DFT results

According to DFT (PBEsol), wurtzite-structure GaN ((0001) thin film under -1% biaxial strain) (remark: not checked against measurements) has a longitudinal wave velocity along the c axis at constant electric displacement of 8.10 km s⁻¹.
At the r2SCAN meta-GGA level, AlN (wurtzite), Ca content 12.5% and Zr content 12.5% of cation sites (no applied stress, one SQS realization with cell contents Al$_{36}$Ca$_6$Zr$_6$N$_{48}$) shows a longitudinal wave velocity along the c axis at constant electric displacement of 8.77 km s⁻¹.